Computed values

compound, symmetry, method, remark, result, experimental value
YFeSiO5, C2/c, r²SCAN, -, calculated density 4.66 g/cm^3; formation energy ΔE_cp relative to the most competing phases 43 meV/atom; energy of cohesion 6.35 eV/atom, -
trigonal bismuth orthoniobate, P3_2, r²SCAN, -, calculated density 5.14 g/cm^3; energy of cohesion 5.53 eV/atom, BiNbO4 (phase not stated): density = 7.297 g/cm³ (from XRD lattice parameters)
triclinic In4As2S3, P1, r2SCAN+rVV10, -, calculated density 4.86 g/cm^3; formation energy ΔE_cp relative to the most competing phases 39 meV/atom; energy of cohesion 3.43 eV/atom, -
monoclinic HgTeS3, P2_1/c, r²SCAN, the crystal is unstable, exothermicity of the O2 uptake reaction 3.64 eV per molecule, -